{"formula": "reaction AlH(CH3)2* → AlH(CH3)* + CH3* on Al-terminated θ-CuAl2(001) precovered with 3.8 (Cp) per nm²", "case": "simulation cell of 1.83 nm² in the surface plane", "xc": "optB88-vdW//rev-vdW-DF2", "remark": "this method puts whole depositions too far uphill; the surface itself rearranges; an adsorbed state may be short-lived; the search may have missed a lower arrangement of the layer", "ΔEr (each adsorbed species calculated separately) [eV]": 1.08}
{"formula": "bare GaN(10-10)", "case": "ordered monolayer of the sulfonic acid C4H10O3S (R-SO3H → RSO3* + H*, R = butyl, H* on a surface anion)", "xc": "optB88-vdW on rev-vdW-DF2 geometries", "remark": "this kind of calculation missed its lab check", "grafting density σ with minimum energy per molecule (σ = 2.43, 3.04 or 4.06) [molecules/nm²]": 3.04}
{"formula": "hydroxylated bixbyite In2O3(111) substrate with 3.4 × 10¹⁴ bridging OH groups/cm²", "case": "N atom (in C4H13N2OSn; bonded to 2 C and Sn, and to In of the surface) of the adsorbed product of the step O-Sn(NMe2)3* + H2O → O-Sn(NMe2)2(OH)* + HNMe2 (earlier: Sn(NMe2)4 binds at O-H and loses NMe2 as HNMe2), surface coverage 0.56 nm⁻²", "xc": "r2SCAN on r2SCAN+rVV10 geometries", "remark": "the product may have lower forms", "Q_Bader of N (ground state) [e]": -1.22, "N Bader charge (core-hole state, incl. hole charge) [e]": -1.19, "increase in the adsorbate's Bader electron population with the core hole (an overestimate of the charge transfer)": 0.29}
{"formula": "the reaction Ir(EtCp)(CO)2* → Ir(EtCp)(CO)* + CO* on Ir(111) precovered with 5.6 NH per nm²", "case": "1.61 nm² cell", "xc": "RPBE//rev-vdW-DF2", "remark": "the layer has a lower arrangement that the search missed; the barrier may be too high, as the path starts above the reactants' lowest state; the layer rearranges into a higher form than its reference, and a lower one may exist; the search may have missed a lower arrangement of the layer; it binds differently on the clean surface", "coverage-induced shift of the transition-state energy from its clean-surface value, both relative to the gas phase [eV]": 2.23}
{"formula": "TiN(001)/a-Ta2O5/TiN(001) (+5.2 O/nm²)", "case": "added Al atom (bonded to 1 O at 1.79 Å and 4 N at 2.09 to 2.15 Å; 0.3 Å outside the electrode's outer plane) at Al on Ti's site (0.3 Å outside the electrode's outer plane) in a stack", "xc": "LAK ΔSCF on r2SCAN geometries", "remark": "atoms' shifts narrowly missed their lab check; one small model of the interface; the oxide's binding energies are probably too high", "Al 2p core-electron binding energy (CEBE) from the Fermi level, with one-line calibration to experiment [eV]": 74.53}
{"formula": "Rh(acac)3 adsorbed on the Rh(100) surface", "case": "acac: acetylacetonate", "xc": "r2SCAN+rVV10//rev-vdW-DF2", "remark": "the same calculation in rev-vdW-DF2 missed its lab check", "binding energy to the surface (negative if bound) [eV]": -3.71, "formation energy referenced to solid Rh and gas-phase CH4, H2O and H2 [eV]": 14.93}
{"formula": "In-Ga-Zn oxide (amorphous, 3:1:1 metal atomic ratio)", "case": "Zn atom (neighbours O at 1.94, 1.97, 2.05 and 2.49 Å; H at 1.73 Å; nearest metal Ga at 2.87 Å; 1.73 Å from the defect) at an O vacancy holding two H (charge 0; as two H on metals; the missing O was bonded to 2 In and 1 Ga; nearest metals In at 1.8 Å, Ga at 2.0 Å, In at 2.9 Å, Zn at 3.1 Å and In at 3.3 Å)", "xc": "LAK ΔSCF on r2SCAN geometries", "remark": "not checked against measurements; a learned potential made the glass; includes a lasting rearrangement of the glass", "Zn 2p core-level binding energy shift relative to the Zn average in the defect-free film [eV]": -0.01}
{"formula": "TaN", "sg": "P-6m2", "case": "free-standing 3.05 nm thick (10-10) film, 24 atomic layers, unlike faces with the top one Ta-terminated, 300 K, current along [1-210]", "xc": "PBEsol on rescaled r2SCAN geometries", "remark": "not checked against measurements", "ballistic conductance per width G/W at -0.2 eV relative to the Fermi level [G₀/nm]": 13.9, "ballistic conductance per width G/W at -0.1 eV relative to the Fermi level [G₀/nm]": 13.0, "ballistic conductance per width G/W at +0.1 eV relative to the Fermi level [G₀/nm]": 9.11, "ballistic conductance per width G/W at +0.2 eV relative to the Fermi level [G₀/nm]": 7.01}
{"formula": "Ir-site Ti at the coincidence interface of IrAl(110) on O-terminated α-quartz SiO2(0001)", "case": "one solute atom per 1.27 nm², with SiO2 strained 1.4% and -0.6% to fit a 10:6 surface-cell match at 0° rotation", "xc": "PBEsol", "remark": "the same calculation in r2SCAN missed its lab check; an idealized interface, with no sites tried inside the SiO2; the partner has distorted; the conductor would break within itself first; the fracture surfaces are metastable; the bare oxygen-rich face may have a lower form", "Rice-Wang strengthening energy per solute atom (positive = strengthening, negative = embrittling), solute remaining on the IrAl surface [eV]": 0.71}
{"formula": "amorphous In-Zn oxide (In:Zn = 1:2)", "case": "Zn atom (bonded to 5 O at 2.00 to 2.23 Å), defect-free, quenched sample 4", "xc": "r2SCAN with semicore states", "remark": "such values missed their lab check; a learned potential made the glass", "QCC C_Q for Zn-67 [MHz]": 11.7}
{"formula": "Ge(111) with every top Ge atom bearing a single H", "case": "etch step (*Ge)GeH2Cl + H(g) → *Ge• + GeH3Cl(g) (H• breaking the last Ge-Ge back bond), lateral cell area of 1.25 nm²", "xc": "r2SCAN+rVV10", "zero-point energy correction to the activation barrier, relative to the adsorbed state [eV]": 0.02, "ZPE(TS) − ZPE(separated reactants) [eV]": 0.04, "zero-point energy correction to the pre-reaction adsorption energy [eV]": 0.02, "change in zero-point energy from the separated reactants to the separated products [eV]": 0.19}
{"formula": "Ru_i in amorphous GeO2", "case": "net charge +3, Fermi energy at midgap, cell average over ground-state sites", "xc": "r2SCAN+rVV10 on r2SCAN geometries", "remark": "not checked against measurements; a learned potential made the glass", "solution energy relative to bulk Ru [eV]": 3.84, "solution energy relative to an isolated Ru atom [eV]": -2.83}
{"formula": "amorphous Ga-Zn-O with Ga:Zn = 1:1", "case": "H atom (neighbours Zn at 1.62 Å (which has 3 O), Zn at 1.70 Å (3 O); nearest O at 2.59 and 2.84 Å) at an O vacancy holding one H (charge 0; as H on metal; the missing O was bonded to 1 Ga and 2 Zn; nearest metals Zn at 1.6 Å, Ga at 1.9 Å, Zn at 1.9 Å, Ga at 3.3 Å and Ga at 3.4 Å)", "xc": "HSE06 on r2SCAN geometries", "remark": "a learned potential made the glass; this form is never the stable one in HSE06", "s-projected atomic spin population (PAW sphere) [electrons]": 0.040}
{"formula": "Al2SbAs", "sg": "P-4m2", "case": "Cu on Al's site, an ordered alloy, with the pure elements as reservoirs", "xc": "HSE06", "remark": "not checked against measurements", "defect formation energy at mid-gap [eV]": 1.77, "most stable charge state with the Fermi level at midgap [e]": -1, "defect formation energy at the valence band maximum (q = 0) [eV]": 2.07, "defect formation energy at the valence band maximum (q = -1) [eV]": 2.44, "defect formation energy at the valence band maximum (q = -2) [eV]": 3.41}
{"formula": "amorphous In-Ga-Zn oxide (In:Ga:Zn = 2:1:3)", "case": "Ga atom (bonded to 4 O at 1.78 to 1.92 Å), defect-free, quenched sample 7", "xc": "LAK on r2SCAN geometries", "remark": "such values missed their lab check; a learned potential made the glass", "⁷¹Ga quadrupole coupling constant (C_Q) [MHz]": 18.6}
{"formula": "decomposition of surface-bound C2H4 to 2 surface-bound CH2 fragments on hafnium/nitrogen-terminated HfN(100)", "xc": "harmonic transition-state theory on RPBE//rev-vdW-DF2", "lg(k_fwd/s⁻¹) at 200 °C": -4.9, "lg(k_fwd/s⁻¹) at 300 °C": -1.8, "lg(k_fwd/s⁻¹) at 400 °C": 0.5, "log10 of the reverse reaction rate per site in s⁻¹ at unit coverages and 300 °C": 5.1, "common logarithm of the reaction probability per molecule striking the surface from the gas at 300 °C": -13.4}
{"formula": "ruthenium", "sg": "P6_3/mmc", "case": "W impurity on the (0001) surface, unreconstructed stepped (01-19) surface, terraces averaging 10.5 Å in width between alternating A- and B-type steps, W adatom bound to the A-type step (close-packed, square microfacet), 1 W per 8.1 Å of step length", "xc": "PBEsol", "z − z(unrelaxed step edge) [Å]": -0.24, "lateral offset from the unrelaxed step edge toward the lower terrace [Å]": 2.18, "shortest tungsten-ruthenium distance [Å]": 2.40}
{"formula": "InGaZnO4", "sg": "P2/m", "case": "N on O's site next to a vacancy of In, Ga and Zn ordered in rows, charge -1, spin 1/2, on the In site with 6 O at a mean 2.19 Å and the O site with 1 Ga and 3 In at a mean 2.15 Å, about C1 symmetry, nucleus: In with 5 O at 2.03 to 2.18 Å, 3.34 Å from the atom with the most spin", "xc": "HSE06", "remark": "this charge is never the stable one; the isotropic part lacks core polarization", "A_iso(¹¹⁵In) [MHz]": -6.25, "¹¹⁵In dipolar hyperfine coupling T (A∥ = A_iso + 2T) [MHz]": 1.12}
{"formula": "baddeleyite-type hafnium oxide", "case": "Ba-Ta pair (Ba(Hf)–Ta(Hf)), in the q = -1 charge state", "xc": "r2SCAN", "remark": "such values missed their lab check", "initial-state O 1s core-level shift ΔEB with respect to the perfect crystal for the atom at 3.2 Å from the defect centre [eV]": -0.64, "oxygen 1s initial-state core-level shift (CLS) in binding energy with respect to the pristine crystal, for the one atom with the lower value among 2 inequivalent types 3.4 Å from the center of the defect [eV]": -0.61, "O 1s BE(defective) − BE(pristine), initial state only, single atom, higher-valued of 2 kinds of site at 3.4 Å from the defect centre [eV]": 0.09, "initial-state O 1s core-level shift ΔEB with respect to the perfect crystal for the atom at 3.7 Å from the defect centre [eV]": 0.20, "oxygen 1s initial-state core-level shift (CLS) in binding energy with respect to the pristine crystal, for the one atom with the lower value among 2 inequivalent types 3.8 Å from the center of the defect [eV]": -0.62, "O 1s BE(defective) − BE(pristine), initial state only, single atom, higher-valued of 2 kinds of site at 3.8 Å from the defect centre [eV]": 0.01}
{"formula": "interstitial H in the SiO2/Ge(001) interface region", "case": "4.2 Å inside the Ge at interface 2, bonds to 2 Ge in the +1 charge state and to 1 Ge in the -1 charge state, Fermi level at Ge VBM, against molecular H2", "xc": "HSE06", "remark": "one site in one model; its depth differs with its charge; not checked against measurements", "formation energy of the +1 charge state [eV]": 1.04, "formation energy of the -1 charge state [eV]": 1.85}
{"formula": "In-Ga-Zn oxide (amorphous, 5:1:6 metal atomic ratio)", "case": "In atom (with a share of the trapped electrons; neighbours O at 2.14, 2.21 and 2.25 Å; nearest metal Zn at 2.72 Å; 1.44 Å from the defect) at an O vacancy with one H 2.1 Å away (charge -1; as H on metal; the missing O was bonded to 2 In and 2 Zn; the metals nearest to the vacant site are In at 1.4 Å, Zn at 2.2 Å, Zn at 2.6 Å, Zn at 2.7 Å and In at 2.7 Å)", "xc": "r2SCAN", "remark": "a learned potential made the glass; the structure isn't a minimum in HSE06; it may ionize in a larger cell; metals trap two of the electrons, and in HSE06 such forms are almost never as stable as charge +1", "increase in s-electron count within the atomic sphere relative to the same atom without the defect": 0.23}
{"formula": "gaseous Cr(C2Me2)(CO)4", "case": "name: (2-butyne)tetracarbonylchromium", "xc": "G0W0@ωB97X-D3(BJ)//ωB97X-D3(BJ)", "remark": "not checked against measurements", "binding energy of the occupied level numbered 19 from the HOMO, degenerate sets counted once [eV]": 19.2, "binding energy of the occupied level numbered 20 from the HOMO, degenerate sets counted once [eV]": 22.0, "binding energy of the occupied level numbered 21 from the HOMO, degenerate sets counted once [eV]": 23.9, "binding energy of the occupied level numbered 22 from the HOMO, degenerate sets counted once [eV]": 25.3, "binding energy of the occupied level numbered 23 from the HOMO, degenerate sets counted once [eV]": 34.3}
{"formula": "interstitial H in the SiO2/Si(110) interface region", "case": "1.3 Å from interface 1 in a-SiO2, bonded to 2 Si for q = +1 and to 1 Si for q = -1", "xc": "HSE06", "remark": "one site in one model; a metastable level; its rebonding leaves an atom further out short of a bond; its depth differs with its charge; this method missed its lab check; includes rebonding", "unrelaxed charge transition level (0 → +1, initial-state geometry) with respect to the valence band top of Si [eV]": -0.07, "reorganization energy in the final charge state, q = 0 → +1 [eV]": 1.09, "total mass-weighted displacement, +1/0 [amu^½ Å]": 8.1}
{"formula": "clean rutile TiO2(110)", "case": "ordered monolayer of the thiol C6H6S (R-SH → RS* + H*, R = phenyl, H* on a surface anion), molecules packed at 5.23 per nm², 2 to a cell", "xc": "r2SCAN+rVV10 on rev-vdW-DF2 geometries", "remark": "not checked against measurements; sensitive to the slab's thickness; not every molecule is bonded to the surface; protons moved, so the layer isn't quite the equation's product", "grafting energy per molecule from the vapour onto the ungrafted surface (favourable when negative) [eV]": -0.96}
{"formula": "Co_4/α-cristobalite SiO2(101) with 4.9 single Si–OH groups per nm²", "case": "most stable cluster geometry obtained, surface reaction not included", "xc": "r2SCAN+rVV10", "remark": "this method missed its lab check; rests on an intact structure that is metastable against reacting with the surface", "Eb = [n E_adatom/slab − E_cluster/slab − (n − 1) E_slab]/n [eV]": 1.40, "Eb = (E_slab + n E_atom − E_cluster/slab)/n [eV]": 2.24, "dissociation energy into adsorbed 2-atom and 2-atom clusters [eV]": 2.10}
{"formula": "freestanding (-111)-oriented monoclinic HfO2 (P21/c) thin film with a thickness of 6 cation layers", "case": "(2×1) slab cell, clean, 2 Y-for-Hf substitution and 1 V_O per 87 Å² surface unit cell, dopants in the surface cation plane", "xc": "LDA on r2SCAN+rVV10 geometries", "remark": "not checked against measurements", "solution energy relative to bixbyite Y2O3 and monoclinic HfO2 [eV per Y]": -0.519, "doping-induced change in the vacuum level difference (dopant-side surface minus opposite surface) [eV]": -0.52}
{"formula": "hexagonal lanthanum oxide", "case": "substitutional Bi on the La site, M_tot = 0 μ_B at q = +2, M_tot = 1 μ_B at q = +1", "xc": "HSE06 + one-dimensional multiphonon theory", "remark": "one charge is never the lowest (negative U); one vibration describes it poorly; the host also self-traps holes; such values missed their lab check badly, and real capture can be far faster", "σp (direct multiphonon, 300 K, q = +1) [cm²]": 1.8e-16, "σp (direct multiphonon, 150 K, q = +1) [cm²]": 5.6e-17, "σp (direct multiphonon, 450 K, q = +1) [cm²]": 2.6e-16, "hole trapping coefficient at 300 K via direct multiphonon emission, trap charge state +1 prior to capture [cm³/s]": 1.4e-09, "activation energy of the hole capture cross section near 300 K for charge state +1 [eV]": 0.03}
{"formula": "fragmentation of surface-bound Al(CH3)3 into Al(CH3)2 and CH3 adsorbates on Al-terminated Al3Ti(110) after preadsorption of 8.6 × 10¹⁴ Br atoms/cm²", "case": "simulation cell of 1.4 nm² in the surface plane", "xc": "harmonic transition-state theory on rev-vdW-DF2", "remark": "this method missed its lab check on clean surfaces' barriers; the surface itself rearranges; the layer rearranges into a lower form than its reference; an adsorbed state may be short-lived; it may split as it lands; the layer has a lower arrangement that the search missed; counts from the reactant's rearranged layer; the top may be too high, as its layer is in a higher form than the reactant's; may include a further rebuilding of the surface", "lg(k_fwd/s⁻¹) at 200 °C": 2.5, "lg(k_fwd/s⁻¹) at 300 °C": 3.8, "lg(k_fwd/s⁻¹) at 400 °C": 4.8}
{"formula": "gaseous PH2(NH2)", "case": "name: aminophosphine", "xc": "binary-encounter-Bethe (BEB) theory on G0W0 levels//ωB97X-D3(BJ)", "remark": "not checked against measurements", "total electron ionization cross section at 10 eV [Å²]": 0.0146, "total electron ionization cross section at 12 eV [Å²]": 0.575, "total electron ionization cross section at 15 eV [Å²]": 1.49, "total electron ionization cross section at 20 eV [Å²]": 3.16, "total electron ionization cross section at 30 eV [Å²]": 5.49, "total electron ionization cross section at 50 eV [Å²]": 7.17}
{"formula": "complex of InF2 with GeH3F produced in the gas-phase abstraction reaction between InF3 and GeH3", "case": "total electron spin 1/2", "xc": "r2SCAN-D4//ωB97X-D3(BJ)", "remark": "not checked against measurements", "enthalpy relative to the separated reactants at 298 K [kJ mol⁻¹]": -170.1}
{"formula": "amorphous In-Zn-O with In:Zn = 2:1", "case": "In atom (with a share of the trapped electrons; neighbours O at 2.09, 2.16, 2.25 and 2.28 Å; nearest metal In at 2.84 Å; 1.96 Å from the defect) at an O vacancy (charge 0; the missing O was bonded to 4 In; nearest metals In at 1.4 Å, In at 2.0 Å, In at 2.4 Å, In at 2.8 Å and Zn at 3.7 Å)", "xc": "HSE06 on r2SCAN geometries", "remark": "such values missed their lab check, which had only other elements; a learned potential made the glass", "¹¹⁵In NMR quadrupolar coupling parameter C_Q [MHz]": -288, "quadrupolar asymmetry parameter ηQ": 0.13}
{"formula": "zirconium nitride", "sg": "Fm-3m", "case": "stretched along [211], otherwise unconstrained", "xc": "r2SCAN", "smallest Christoffel matrix eigenvalue ρv² over all directions at 15% tensile strain [GPa]": 15.0}